DFT results

Formula & Method & Remark & Result \\
\hline
Ge$_{0.875}$Sn$_{0.125}$–GaP$_{0.625}$Sb$_{0.375}$ heterointerface, coherently strained to (110)-oriented Ge & HSE06 + spin-orbit coupling & this method failed a lab check: barrier for electrons & conduction band lineup (GaP$_{0.625}$Sb$_{0.375}$ measured from Ge$_{0.875}$Sn$_{0.125}$) 0.506 eV \\
In0.375Ga0.625P0.375Sb0.625/InP0.9375Sb0.0625 on InP0.9375Sb0.0625(001) & HSE06 + spin-orbit coupling & - & conduction band lineup (InP$_{0.9375}$Sb$_{0.0625}$ measured from In$_{0.375}$Ga$_{0.625}$P$_{0.375}$Sb$_{0.625}$) -0.324 eV; calculated band gap E$_{g}$ of In$_{0.375}$Ga$_{0.625}$P$_{0.375}$Sb$_{0.625}$ 0.717 eV \\
GaAs–In$_{0.3125}$Al$_{0.5}$Ga$_{0.1875}$P heterointerface, coherently strained to (001)-oriented GaAs & HSE06 + spin-orbit coupling & - & conduction band lineup (In$_{0.3125}$Al$_{0.5}$Ga$_{0.1875}$P measured from GaAs) 0.135 eV \\
In$_{0.1875}$Al$_{0.8125}$As$_{0.3125}$P$_{0.6875}$–GaAs heterointerface, coherently strained to (001)-oriented GaAs & HSE06 + spin-orbit coupling & - & conduction band lineup (GaAs measured from In$_{0.1875}$Al$_{0.8125}$As$_{0.3125}$P$_{0.6875}$) -0.007 eV \\